Computed values

At the transition-state theory on r2SCAN+rVV10 level, the reaction [CH3O]* + Ru(PhEt)(Et-chd) → [CH3O]Ru(PhEt)* + Et-chd (Ru(PhEt)(Et-chd) = (1-ethyl-1,4-cyclohexadiene)(ethylbenzene)ruthenium) at a full inhibitor layer of trimethoxy(propyl)silane (bound by Si(nPr)(OMe)3 → SiC5H13O2* + CH3O*; 1.7 per nm²), less one molecule per cell, on TiN(100) (clean surface) (1.78 nm² supercell, gas pressure 10 Pa) (remark: not checked against measurements; a spectator ligand has slipped on or left its metal; from a constrained structure, not a true saddle; with estimated vibrations) shows a log10 of the pre-exponential factor for the reaction from the adsorbed state in s⁻¹ at 250 °C of 13.9 and a log10 of the rate constant from the adsorbed state in s⁻¹ at 250 °C of -14.3.